Compound  Symmetry  Method  Result
Na3Nb(O2)4  I-42m  DFT-HSE06  calculated lowest direct bandgap 4.58 eV
Li2FeO3  Cc  DFT-HSE06  calculated lowest direct bandgap 2.18 eV; mass per unit volume 3.88 g/cc